First-principles data

- wurtzite zinc monoxide, Pd$_{\mathrm{Zn}}$ center, charge +2, spin 1, about C3v symmetry: r²SCAN on HSE06 geometries integrated spin density summed over all O sites 1.02 electrons, integrated spin density summed over all Pd sites 0.88 electrons, integrated spin density summed over all Zn sites 0.10 electrons